When ordered GaSb0.25P0.75 (P-43m) is calculated with DFT-PBE, the energy of mixing from GaP and GaSb in the F-43m structure is 62.49 meV/atom.